CaLaPt [Cmcm] by SevenNet-l3i5 (machine-learned potential) -> frequency of the lowest Γ-point optical mode (negative values denote imaginary frequencies) 28.79 cm⁻¹
GaAlP2 [No. 25] by DFT-PBEsol -> frequency of the lowest Γ-point optical mode (negative values denote imaginary frequencies) 78.03 cm⁻¹, relative permittivity εr (electronic contribution, averaged over directions) 9.395, static refractive index n(0) averaged over directions 3.065
TaZn3 [No. 187] by MACE-MPA-0 (machine-learned potential) -> frequency of the lowest Γ-point optical mode (negative values denote imaginary frequencies) 64.39 cm⁻¹
AuP [No. 74] by DFT-PBEsol -> frequency of the lowest Γ-point optical mode (negative values denote imaginary frequencies) 48.18 cm⁻¹